First-principles data

With transition-state theory with Eckart tunneling on r2SCAN-D4//ωB97X-D3(BJ), we obtain for the insertion channel of the gas-phase SiH$_2$ + SiH$_2$(CH$_3$)$_2$ reaction leading to CH$_3$SiH(CH$_3$)SiH$_3$ (remark: the same calculation in ωB97M-V missed its lab check on rates; in ωB97M-V at 300 °C it's limited by collisions, so only an upper bound; a lower saddle may exist; overstated, as the saddle lies below the reactants; may be far slower at low pressure) a log10 rate constant (cm3 molecule-1 s-1, 100 °C, high-P limit) of -9.3, a log10 rate constant (cm3 molecule-1 s-1, 200 °C, high-P limit) of -9.3, a log10 rate constant (cm3 molecule-1 s-1, 300 °C, high-P limit) of -9.2 and a log10 rate constant (cm3 molecule-1 s-1, 400 °C, high-P limit) of -9.2. With transition-state theory with Eckart tunneling on PW6B95-D3(BJ)//ωB97X-D3(BJ), we obtain for the gas-phase reaction HF + SiH(NH2)3 → H2 + SiF(NH2)3 (second reactant: a molecular model of a hydride on nitride; surface modeled: silicon nitride) (remark: not checked against measurements) a log10 rate constant (cm3 molecule-1 s-1, 100 °C, high-P limit) of -24.7, a log10 rate constant (cm3 molecule-1 s-1, 200 °C, high-P limit) of -22.4, a log10 rate constant (cm3 molecule-1 s-1, 300 °C, high-P limit) of -20.9 and a log10 rate constant (cm3 molecule-1 s-1, 400 °C, high-P limit) of -19.8. Calculations on the silyl-transfer reaction HfCl$_4$ + SiH$_2$Cl$_2$ → Hf(SiHCl$_2$)Cl$_3$ + HCl in the gas phase with transition-state theory with Eckart tunneling on r2SCAN-D4//ωB97X-D3(BJ) (remark: not checked against measurements) yield a log10 rate constant (cm3 molecule-1 s-1, 100 °C, high-P limit) of -40.2, a log10 rate constant (cm3 molecule-1 s-1, 200 °C, high-P limit) of -34.7, a log10 rate constant (cm3 molecule-1 s-1, 300 °C, high-P limit) of -31.1 and a log10 rate constant (cm3 molecule-1 s-1, 400 °C, high-P limit) of -28.5. With transition-state theory with Eckart tunneling on r2SCAN-D4//ωB97X-D3(BJ), we obtain for the gas-phase reaction MoCp2 + SiH3OH → MoH(OSiH3)Cp2 (second reactant: a molecular model of a lone silanol, in its smallest model; surface modeled: silica) (remark: not checked against measurements; needs a change of spin, so may be far slower) a log10 k$_{HPL}$ (singlet pathway, T = 100 °C, k in cm³/molecule/s) of -18.0, a log10 k$_{HPL}$ (singlet pathway, T = 200 °C, k in cm³/molecule/s) of -17.5, a log10 k$_{HPL}$ (singlet pathway, T = 300 °C, k in cm³/molecule/s) of -17.1 and a log10 k$_{HPL}$ (singlet pathway, T = 400 °C, k in cm³/molecule/s) of -16.8. With transition-state theory with Eckart tunneling on r2SCAN-D4//ωB97X-D3(BJ), we obtain for gas-phase ligand exchange between RuF₅ and AlH₃ to form RuHF₄ and AlH₂F (remark: not checked against measurements; part of the path wasn't followed, so the barrier may be higher; overstated, as the saddle lies below the reactants; the pair may be trapped as a complex) a log10 rate constant (cm3 molecule-1 s-1, 100 °C, high-P limit) of -9.4, a log10 rate constant (cm3 molecule-1 s-1, 200 °C, high-P limit) of -9.3, a log10 rate constant (cm3 molecule-1 s-1, 300 °C, high-P limit) of -9.3 and a log10 rate constant (cm3 molecule-1 s-1, 400 °C, high-P limit) of -9.5. Calculations on the gas-phase protolysis Ir(MeCp)(chd) + HCOOH → Ir(HCOO)(chd) + MeCpH (MeCpH: 1-methylcyclopentadiene, chd: 1,3-cyclohexadiene) with transition-state theory with Eckart tunneling on ωB97M-V//ωB97X-D3(BJ) (remark: this method missed its lab check on rates) yield a log10 rate constant (cm3 molecule-1 s-1, 100 °C, high-P limit) of -34.6, a log10 rate constant (cm3 molecule-1 s-1, 200 °C, high-P limit) of -30.6, a log10 rate constant (cm3 molecule-1 s-1, 300 °C, high-P limit) of -27.9 and a log10 rate constant (cm3 molecule-1 s-1, 400 °C, high-P limit) of -26.0. With transition-state theory with Eckart tunneling on ωB97M-V//ωB97X-D3(BJ), we obtain for the gas-phase silylation Rh(cod)Cp + SiH4 → Rh(SiH3)(cod) + CpH (cod: 1,5-cyclooctadiene) (remark: not checked against measurements; one step's saddle wasn't found in DFT) a log10 rate constant (cm3 molecule-1 s-1, 100 °C, high-P limit) of -33.8, a log10 rate constant (cm3 molecule-1 s-1, 200 °C, high-P limit) of -29.4, a log10 rate constant (cm3 molecule-1 s-1, 300 °C, high-P limit) of -26.5 and a log10 rate constant (cm3 molecule-1 s-1, 400 °C, high-P limit) of -24.4. Calculations on the gas-phase reaction HfI4 + SiCl(OSiH3)3 → HfClI3 + SiI(OSiH3)3 (second reactant: a molecular model of a chloride; surface modeled: silica) with transition-state theory with Eckart tunneling on r2SCAN-D4//ωB97X-D3(BJ) (remark: not checked against measurements; another of the model's groups binds in the highest saddle, which may lie too low) yield a log10 rate constant (cm3 molecule-1 s-1, 100 °C, high-P limit) of -29.3, a log10 rate constant (cm3 molecule-1 s-1, 200 °C, high-P limit) of -26.8, a log10 rate constant (cm3 molecule-1 s-1, 300 °C, high-P limit) of -25.0 and a log10 rate constant (cm3 molecule-1 s-1, 400 °C, high-P limit) of -23.8. Calculations on the silyl-transfer reaction YCl$_3$ + SiH$_4$ → Y(SiH$_3$)Cl$_2$ + HCl in the gas phase with transition-state theory with Eckart tunneling on r2SCAN-D4//ωB97X-D3(BJ) (remark: not checked against measurements; in ωB97M-V at 300 °C it's limited by the products' separation, so only an upper bound) yield a log10 rate constant (cm3 molecule-1 s-1, 100 °C, high-P limit) of -40.3, a log10 rate constant (cm3 molecule-1 s-1, 200 °C, high-P limit) of -33.4, a log10 rate constant (cm3 molecule-1 s-1, 300 °C, high-P limit) of -28.9 and a log10 rate constant (cm3 molecule-1 s-1, 400 °C, high-P limit) of -25.7. Calculations on the gas-phase ligand exchange InCl3 + SiH2Cl2 → InHCl2 + SiHCl3 with transition-state theory with Eckart tunneling on r2SCAN-D4//ωB97X-D3(BJ) (remark: not checked against measurements) yield a log10 rate constant (cm3 molecule-1 s-1, 100 °C, high-P limit) of -23.2, a log10 rate constant (cm3 molecule-1 s-1, 200 °C, high-P limit) of -21.4, a log10 rate constant (cm3 molecule-1 s-1, 300 °C, high-P limit) of -20.3 and a log10 rate constant (cm3 molecule-1 s-1, 400 °C, high-P limit) of -19.4. With transition-state theory with Eckart tunneling on r2SCAN-D4//ωB97X-D3(BJ), we obtain for the ligand redistribution RhF$_6$(g) + Al(CH$_3$)$_3$(g) → Rh(CH$_3$)F$_5$(g) + Al(CH$_3$)$_2$F(g) (remark: not checked against measurements; in ωB97M-V at 300 °C it's limited by collisions, so only an upper bound; one step's saddle wasn't found in DFT; overstated, as the saddle lies below the reactants; the pair may be trapped as a complex) a log10 rate constant (cm3 molecule-1 s-1, 100 °C, high-P limit) of -9.5, a log10 rate constant (cm3 molecule-1 s-1, 200 °C, high-P limit) of -9.5, a log10 rate constant (cm3 molecule-1 s-1, 300 °C, high-P limit) of -9.4 and a log10 rate constant (cm3 molecule-1 s-1, 400 °C, high-P limit) of -9.4. Calculations on the gas-phase abstraction Ir(MeCp)(cod) + CH3 → Ir(cyclo[CH2CH2CHCHCH2CHCHCH])(MeCp) + CH4 (cod: 1,5-cyclooctadiene) with transition-state theory with Eckart tunneling on r2SCAN-D4//ωB97X-D3(BJ) (remark: not checked against measurements) yield a log10 rate constant (cm3 molecule-1 s-1, 100 °C, high-P limit) of -15.4, a log10 rate constant (cm3 molecule-1 s-1, 200 °C, high-P limit) of -15.0, a log10 rate constant (cm3 molecule-1 s-1, 300 °C, high-P limit) of -14.7 and a log10 rate constant (cm3 molecule-1 s-1, 400 °C, high-P limit) of -14.4.